Formula & Space group & Theory & Result \\
\hline
MnGe2O6 & P42/mnm & r2SCAN+U & nearest neighbours (Ge–O) 1.87 Å; nearest neighbours (Mn–O) 1.89 Å \\
calcium-intercalated graphite (C$_6$Ca) & - & r2SCAN & nearest neighbours (C–C) 1.44 Å; nearest neighbours (Ca–C) 2.66 Å \\
B$_6$O$_{12}$TeZn$_4$ & I$\bar{4}$3m, #217 & r2SCAN & nearest neighbours (B–O) 1.48 Å; nearest neighbours (Zn–O) 1.96 Å; nearest neighbours (Zn–Te) 2.51 Å \\
cesium manganese trichloride (CsMnCl$_3$) & R$\bar{3}$m, #166 & r2SCAN+U+rVV10 & nearest neighbours (Mn–Cl) 2.51 Å; nearest neighbours (Cs–Cl) 3.62 Å \\
CNY$_4$ & Imma, #74 & r2SCAN & nearest neighbours (Y–N) 2.46 Å; nearest neighbours (Y–C) 2.47 Å \\
In$_2$Ni$_{21}$P$_6$ & Fm$\bar{3}$m, #225 & r2SCAN & nearest neighbours (Ni–P) 2.14 Å; nearest neighbours (Ni–Ni) 2.36 Å; nearest neighbours (Ni–In) 2.57 Å \\
W3Te2Se2S2 & P3m1 & r2SCAN+rVV10 & nearest neighbours (W–S) 2.44 Å; nearest neighbours (W–Se) 2.54 Å; nearest neighbours (W–Te) 2.69 Å \\
Ag$_5$BiF$_8$ & I$\bar{4}$m2, #119 & r2SCAN & nearest neighbours (Bi–F) 2.32 Å; nearest neighbours (Ag–F) 2.37 Å \\
uranium monoarsenide (UAs) & R$\bar{3}$m, #166 & r2SCAN & nearest neighbours (U–As) 2.95 Å \\
F$_5$N$_2$Sb & Immm, #71 & r2SCAN+rVV10 & nearest neighbours (N–N) 1.09 Å; nearest neighbours (Sb–F) 1.85 Å \\
ZnTaO3F & P-1 & r2SCAN & nearest neighbours (Ta–O) 1.79 Å; nearest neighbours (Zn–O) 1.86 Å; nearest neighbours (Zn–F) 2.05 Å \\
distrontium divanadate (Sr$_2$V$_2$O$_7$) & P$\bar{1}$, #2 & r2SCAN & nearest neighbours (V–O) 1.65 Å; nearest neighbours (Sr–O) 2.41 Å \\
BCCa$_3$Cl$_2$N & Pnma, #62 & r2SCAN & nearest neighbours (B–N) 1.35 Å; nearest neighbours (B–C) 1.44 Å; nearest neighbours (Ca–N) 2.37 Å; nearest neighbours (Ca–C) 2.54 Å; nearest neighbours (Ca–Cl) 2.80 Å \\
CaNbO$_3$ & Pnma, #62 & r2SCAN & nearest neighbours (Nb–O) 2.03 Å; nearest neighbours (Ca–O) 2.38 Å \\
AgF$_5$Ti & Immm, #71 & r2SCAN & nearest neighbours (Ti–F) 1.83 Å; nearest neighbours (Ag–F) 2.35 Å \\
As$_3$NSn$_2$Zn$_2$ & C2, #5 & r2SCAN & nearest neighbours (Zn–N) 2.04 Å; nearest neighbours (Sn–N) 2.15 Å; nearest neighbours (Zn–As) 2.45 Å \\